Simulation summary

- rhombohedral indium gallium nitride In$_6$GaN$_7$ in R3, #146, +1.2% uniaxial strain along [1-100]: PET-OMat-S (machine-learned potential) average volume per atom 15.5 Å³/atom